Q: What does rev-vdW-DF2 give for F at a subsurface interstitial site of Si-terminated Mo3Si(110) (the most weakly bound atom of an adsorbed layer of 10.3 F atoms/nm² (7 per cell), with the others left on the surface, most stable site up to 2.15 Å deep)?
A: The F vibrational frequency (lowest of three modes, frozen lattice) is 368 cm⁻¹, the vibrational wavenumber of F in the frozen host (intermediate mode of three) is 415 cm⁻¹ and the highest of three vibrational eigenfrequencies with only the F atom free to move is 467 cm⁻¹.

Q: What does rev-vdW-DF2 give for the transition state for F penetration into the Sc-terminated ScSi(010) surface (axes c < a < b, the most weakly bound atom of an adsorbed layer of 10.3 F atoms/nm² (6 per cell), with the others left on the surface, between its most stable site on the surface and that up to 2.15 Å deep) (remark: rough, as the saddle is mainly a motion of other atoms; the saddle leads to a state with another adatom moved)?
A: The frozen-host vibration frequency of the fluorine atom for the softer of its two modes transverse to the path is 139 cm⁻¹ and the frozen-host vibration frequency of the fluorine atom for the harder of its two modes transverse to the path is 447 cm⁻¹.

Q: What does rev-vdW-DF2 give for the transition state for diffusion of F into the Al-terminated γ-TiAl(110) surface (indices of the four-atom cell, the most weakly bound atom of an adsorbed layer of 4.4 F atoms/nm² (3 per cell), with the others left on the surface, between its most stable site up to 2.15 Å deep and that 2.15 to 5 Å deep)?
A: The frozen-host vibration frequency of the fluorine atom for the softer of its two modes transverse to the path is 273 cm⁻¹ and the frozen-host vibration frequency of the fluorine atom for the harder of its two modes transverse to the path is 480 cm⁻¹.

Q: What does r²SCAN give for an additional F atom in a-W36Si14N50 (in one cell, at the most stable site, with nearby atoms W 2.10, W 2.17, N 2.45 Å away) (remark: a learned potential made the glass)?
A: The F vibrational frequency (frozen host, lowest of three modes) is 222 cm⁻¹, the frequency of the second-lowest of the three fluorine vibrational modes with the host held fixed is 312 cm⁻¹ and the vibration frequency of the stiffest of the three fluorine modes in a static host is 435 cm⁻¹.

Q: What does rev-vdW-DF2 give for interstitial fluorine just below the tungsten (110) surface (the most weakly bound atom of an adsorbed layer of 10.5 F atoms/nm² (6 per cell), with the others left on the surface, most stable site 2.15 to 4.3 Å deep)?
A: The F vibrational frequency (lowest of three modes, frozen lattice) is 374 cm⁻¹, the vibrational wavenumber of F in the frozen host (intermediate mode of three) is 527 cm⁻¹ and the highest of three vibrational eigenfrequencies with only the F atom free to move is 556 cm⁻¹.

Task: estimate the rev-vdW-DF2 result for the transition state for F penetration into the Si-terminated ZrSi2(021) surface (axes c < a < b, the most weakly bound atom of an adsorbed layer of 4.9 F atoms/nm² (3 per cell), with the others left on the surface, between its most stable site on the surface and that up to 2.58 Å deep) (remark: the saddle leads to a state with another adatom moved).
Answer: frozen-host vibration frequency of the fluorine atom for the softer of its two modes transverse to the path 258 cm⁻¹ and frozen-host vibration frequency of the fluorine atom for the harder of its two modes transverse to the path 503 cm⁻¹

Task: estimate the rev-vdW-DF2 result for the F penetration TS at NiSi(111) (Ni/Si-terminated) (axes b < a < c, the most weakly bound atom of an adsorbed layer of 5.2 F atoms/nm² (4 per cell), with the others left on the surface, between its most stable site up to 2.15 Å deep and that 2.15 to 4.3 Å deep).
Answer: frozen-host vibration frequency of the fluorine atom for the softer of its two modes transverse to the path 232 cm⁻¹ and frozen-host vibration frequency of the fluorine atom for the harder of its two modes transverse to the path 550 cm⁻¹